{"compound": "CaLa2HfO6", "space_group": "P21/c", "system": "(010) surface, 11.9 Å film", "method": "SevenNet-l3i5 (machine-learned potential)", "surface energy γ [J/m²]": 0.9}
{"compound": "PtCuAl(110)", "space_group": "#216", "system": "4.1 Å thick film", "method": "vdW-DF3-opt1", "remark": "doubtful: it includes the strain energy of another functional's geometry", "surface energy γ [J/m²]": 1.4}
{"compound": "Ca2Pd6Si(0001)", "space_group": "#166", "system": "5.0 Å thick film", "method": "mBEEF", "remark": "doubtful: it includes the strain energy of another functional's geometry", "surface energy γ [J/m²]": 1.0}
{"compound": "Ti2Ni3Cu3(10-10)", "space_group": "#155", "system": "7.8 Å thick film", "method": "SOGGA", "remark": "doubtful: it includes the strain energy of another functional's geometry", "surface energy γ [J/m²]": 2.4}
{"compound": "Cs2SnCl3Br", "space_group": "I4mm", "system": "(100) surface, 8.2 Å film", "method": "HSE06", "surface energy γ [J/m²]": 0.1}
{"compound": "SrTeF6", "space_group": "C2/m", "system": "(010) surface, 9.5 Å film", "method": "HSE06", "surface energy γ [J/m²]": 0.4}
{"compound": "FeIr2Pd(11-20)", "space_group": "#166", "system": "8.1 Å thick film", "method": "HSE06", "remark": "doubtful: it includes the strain energy of another functional's geometry", "surface energy γ [J/m²]": 2.4}
{"compound": "Ag2HgSnS3Te(010)", "space_group": "#8", "system": "12.3 Å thick film", "method": "SevenNet-l3i5+D3(BJ) (machine-learned potential)", "surface energy γ [J/m²]": 0.4}
{"compound": "Sc5Co2(001)", "space_group": "#15", "system": "9.5 Å thick film", "method": "r2SCAN", "surface energy γ [J/m²]": 1.5}
{"compound": "SrOs2O6", "space_group": "P-31m", "system": "(10-11) surface, 6.8 Å film", "method": "r2SCAN", "surface energy γ [J/m²]": 0.7}
{"compound": "Pd2SnSe3(0001)", "space_group": "#164", "system": "10.0 Å thick film", "method": "HSE06", "remark": "doubtful: it includes the strain energy of another functional's geometry", "surface energy γ [J/m²]": 0.3}
{"compound": "MgZnS2", "space_group": "P3m1", "system": "(11-20) surface, 9.7 Å film", "method": "HSE12", "remark": "doubtful: it includes the strain energy of another functional's geometry", "surface energy γ [J/m²]": 0.5}
{"compound": "MnCu4S5(100)", "space_group": "#82", "system": "16.2 Å thick film", "method": "MACE-MPA-0 (machine-learned potential)", "surface energy γ [J/m²]": 0.4}
{"compound": "ScIn3S6(010)", "space_group": "#11", "system": "3.8 Å thick film", "method": "HSE06", "surface energy γ [J/m²]": 0.1}
{"compound": "TaMo(001)", "space_group": "#47", "system": "11.4 Å thick film", "method": "MACE-MPA-0 (machine-learned potential)", "surface energy γ [J/m²]": 2.7}
{"compound": "NiAg2Al4(100)", "space_group": "#107", "system": "7.1 Å thick film", "method": "r2SCAN", "remark": "doubtful: it includes the strain energy of another functional's geometry", "surface energy γ [J/m²]": 1.1}
{"compound": "MgTiIrGa(110)", "space_group": "#216", "system": "15.3 Å thick film", "method": "MACE-MPA-0+D3(BJ) (machine-learned potential)", "surface energy γ [J/m²]": 2.1}
{"compound": "CuZrF6(001)", "space_group": "#12", "system": "8.3 Å thick film", "method": "PBEsol", "surface energy γ [J/m²]": 0.1}
{"compound": "Pt4Pd3(100)", "space_group": "#71", "system": "6.9 Å thick film", "method": "HSE06", "remark": "doubtful: it includes the strain energy of another functional's geometry", "surface energy γ [J/m²]": 1.8}
{"compound": "Co2Cu3Al2(11-20)", "space_group": "#160", "system": "5.2 Å thick film", "method": "EAM (force field)", "surface energy γ [J/m²]": 1.6}
{"compound": "MgSc3Pd2", "space_group": "P4/mmm", "system": "(110) surface, 11.9 Å film", "method": "HSE06", "remark": "doubtful: it includes the strain energy of another functional's geometry", "surface energy γ [J/m²]": 1.2}
{"compound": "RuPt5Pd4", "space_group": "P4/mmm", "system": "(110) surface, 5.8 Å film", "method": "PET-OMAD-S (machine-learned potential)", "surface energy γ [J/m²]": 2.1}
{"compound": "Y2Rh2In(010)", "space_group": "#71", "system": "8.7 Å thick film", "method": "r2SCAN+D3(BJ)", "surface energy γ [J/m²]": 1.8}
{"compound": "Rh4Al(110)", "space_group": "#87", "system": "4.2 Å thick film", "method": "HISS", "remark": "doubtful: it includes the strain energy of another functional's geometry", "surface energy γ [J/m²]": 2.6}